We ran r²SCAN on BaHg(SeO4)2 (R-3) and found that its n(O 2p) per atom summed over filled states is 4.9 and its centroid of the occupied O 2p PDOS (E_VBM = 0) is -2.29 eV. When Y6Pd5Sn (Cmmm) is calculated with r²SCAN, the width of the hyperbolic frequency range is 0.00 eV and the mean imaginary part of the interband dielectric function from 800 to 2500 nm is 31. We ran r²SCAN on VNi12Sb3 (P4/mmm) and found that its nearest-neighbour Ni–Ni distance is 2.46 angstrom, its distance between the nearest vanadium and nickel atoms is 2.46 angstrom and its distance between the nearest nickel and antimony atoms is 2.59 angstrom. When MnCo3H4 (Pm-3m) is calculated with r²SCAN, the 450 nm reflectance is 57 %, the 550 nm reflectance is 59 %, the 633 nm reflectance is 60 % and the 650 nm reflectance is 58 %.